SSeTe2Zn4 (Pmm2) by Stillinger-Weber (force field) (remark: without LO-TO splitting) => top zone-centre optical mode 419 cm⁻¹
AlCu3 (P4/mmm) by PBE (remark: without LO-TO splitting) => top zone-centre optical mode 283 cm⁻¹
AuTh2 (I4/mcm) by MACE-MPA-0 (machine-learned potential) (remark: without LO-TO splitting) => top zone-centre optical mode 114 cm⁻¹
osbornite (NTi) by PBE (remark: without LO-TO splitting) => top zone-centre optical mode 504 cm⁻¹